non-crystalline In-Zn oxide of metal composition In:Zn = 5:1, In atom (with a share of the trapped electrons; neighbours O at 2.16, 2.26, 2.26 and 2.37 Å; H at 2.21 Å; nearest metal In at 2.77 Å; 1.86 Å from the defect) at an O vacancy holding one H (charge -1; as H on metal; the missing O was bonded to 4 In; nearest metals In at 1.9 Å, In at 2.0 Å, In at 2.3 Å, In at 2.9 Å and Zn at 3.7 Å) / HSE06 on r²SCAN geometries (remark: such values missed their lab check, which had only other elements; a learned potential made the glass; it may ionize in a larger cell; metals trap two of the electrons, and in HSE06 such forms are almost never as stable as charge +1) / quadrupole coupling C_Q of ¹¹⁵In: -320 MHz / field-gradient asymmetry η: 0.30
amorphous In2O3, In atom (neighbours O at 2.13, 2.18, 2.20, 2.25 and 2.29 Å; H at 1.89 Å; nearest metal In at 3.21 Å; 1.89 Å from the defect) at an O vacancy holding one H (charge +1; as H on metal; the missing O was bonded to 4 In; nearest metals In at 2.3 Å, In at 2.4 Å, In at 2.5 Å, In at 2.6 Å and In at 3.5 Å) / DFT-r2SCAN (remark: such values missed their lab check, which had only other elements; a learned potential made the glass) / quadrupole coupling C_Q of ¹¹⁵In: 164 MHz / field-gradient asymmetry η: 0.10
non-crystalline In-Zn oxide of metal composition In:Zn = 2:1, In atom (bonded to 5 O; 3.88 Å from the defect) at an O vacancy holding one H (charge +1; as H on metal; the missing O was bonded to 1 In and 2 Zn; nearest metals Zn at 1.9 Å, In at 1.9 Å, Zn at 2.4 Å, In at 3.4 Å and In at 3.5 Å) / DFT-r2SCAN (remark: such values missed their lab check, which had only other elements; a learned potential made the glass) / quadrupole coupling C_Q of ¹¹⁵In: -203 MHz / field-gradient asymmetry η: 0.58
non-crystalline In-Ga oxide of metal composition In:Ga = 2:1, In atom (with a share of the trapped electrons; neighbours O at 2.10, 2.21, 2.24, 2.29 and 2.37 Å; nearest metal Ga at 3.10 Å; 2.06 Å from the defect) at an O vacancy (charge 0; the missing O was bonded to 2 In and 1 Ga; nearest metals In at 1.9 Å, In at 2.1 Å, Ga at 2.2 Å, In at 3.6 Å and In at 3.6 Å) / LAK on r²SCAN geometries (remark: such values missed their lab check, which had only other elements; a learned potential made the glass; it may ionize in a larger cell; the sign means little, as η is near 1) / quadrupole coupling C_Q of ¹¹⁵In: -121 MHz / field-gradient asymmetry η: 0.92
amorphous In-Ga-Zn oxide (In:Ga:Zn = 3:1:1), In atom (bonded to 6 O; 3.88 Å from the defect) at an O vacancy (charge +2; the missing O was bonded to 4 In; nearest metals In at 2.2 Å, In at 2.6 Å, In at 2.7 Å, In at 3.1 Å and In at 3.6 Å) / LAK on r²SCAN geometries (remark: such values missed their lab check, which had only other elements; a learned potential made the glass) / quadrupole coupling C_Q of ¹¹⁵In: 167 MHz
non-crystalline In-Ga oxide of metal composition In:Ga = 3:1, In atom (bonded to 5 O; to 6 O without the defect; 3.38 Å from the defect) at interstitial H (charge -1; as a hydroxyl; nearest metals In at 2.3 Å, In at 2.4 Å, In at 2.7 Å, In at 2.9 Å and In at 2.9 Å) / HSE06 on r²SCAN geometries (remark: such values missed their lab check, which had only other elements; a learned potential made the glass; metals trap two of the electrons, and in HSE06 such forms are almost never as stable as charge +1) / quadrupole coupling C_Q of ¹¹⁵In: 197 MHz
amorphous In-Ga-Zn oxide (In:Ga:Zn = 5:1:6), In atom (bonded to 6 O at 2.09 to 2.52 Å), defect-free, quenched sample 6 / DFT-r2SCAN (remark: such values missed their lab check, which had only other elements; a learned potential made the glass) / quadrupole coupling C_Q of ¹¹⁵In: 241 MHz / field-gradient asymmetry η: 0.67
amorphous mixed oxide of indium, gallium and zinc in the atomic proportions 2:1:1, In atom (with a share of the trapped electrons; neighbours O at 2.17, 2.21, 2.25 and 2.44 Å; nearest metal Ga at 3.18 Å; 4.09 Å from the defect) at interstitial H (charge -1; as a hydroxyl; nearest metals Ga at 2.2 Å, Zn at 2.3 Å, In at 2.4 Å, In at 3.0 Å and In at 3.0 Å) / LAK on r²SCAN geometries (remark: such values missed their lab check, which had only other elements; a learned potential made the glass; it may ionize in a larger cell; metals trap two of the electrons, and in HSE06 such forms are almost never as stable as charge +1) / quadrupole coupling C_Q of ¹¹⁵In: -140 MHz / field-gradient asymmetry η: 0.36
non-crystalline In-Zn oxide of metal composition In:Zn = 1:3, In atom (bonded to 6 O; 3.52 Å from the defect) at an O vacancy (charge 0; the missing O was bonded to 2 In and 1 Zn; nearest metals Zn at 1.2 Å, In at 1.9 Å, In at 2.1 Å, Zn at 3.2 Å and Zn at 3.4 Å) / LAK on r²SCAN geometries (remark: such values missed their lab check, which had only other elements; a learned potential made the glass; the sign means little, as η is near 1) / quadrupole coupling C_Q of ¹¹⁵In: 76 MHz
amorphous In-Ga oxide (In:Ga = 1:2), In atom (bonded to 6 O at 2.12 to 2.38 Å), defect-free, quenched sample 3 / DFT-r2SCAN (remark: such values missed their lab check, which had only other elements; a learned potential made the glass; the sign means little, as η is near 1) / quadrupole coupling C_Q of ¹¹⁵In: 140 MHz / field-gradient asymmetry η: 0.93
non-crystalline In-Zn oxide of metal composition In:Zn = 1:2, In atom (neighbours O at 2.14, 2.16, 2.20, 2.23 and 2.25 Å; H at 1.90 Å; nearest metal Zn at 3.00 Å; 1.9 Å from the defect) at an O vacancy holding one H (charge +1; as H on metal; the missing O was bonded to 2 In and 2 Zn; nearest metals Zn at 1.9 Å, In at 2.0 Å, Zn at 2.3 Å, In at 2.4 Å and Zn at 3.3 Å) / HSE06 on r²SCAN geometries (remark: such values missed their lab check, which had only other elements; a learned potential made the glass) / quadrupole coupling C_Q of ¹¹⁵In: -70 MHz / field-gradient asymmetry η: 0.68
amorphous mixed oxide of indium, gallium and zinc in the atomic proportions 3:2:1, In atom (bonded to 5 O at 2.02 to 2.44 Å), pristine structure from quench run 4 / DFT-r2SCAN (remark: such values missed their lab check, which had only other elements; a learned potential made the glass) / quadrupole coupling C_Q of ¹¹⁵In: -132 MHz / field-gradient asymmetry η: 0.81